formula & system & functional & remark & NQCC C_Q for ¹⁷O [MHz] \\
\hline
low-density a-InGaZnO$_{4}$ (ρ = 5.53 g/cm³) & O atom (bonded to 2 In and 2 Zn; 2.96 Å from the defect) at interstitial H (charge -1; as a hydroxyl; nearest metals Ga at 2.6 Å, Ga at 2.7 Å, Zn at 2.8 Å, In at 2.9 Å and In at 3.0 Å) & HSE06 on r2SCAN geometries & such values missed their lab check; a learned potential made the glass; metals trap two of the electrons, and in HSE06 such forms are almost never as stable as charge +1; includes a lasting rearrangement of the glass & 2.36 \\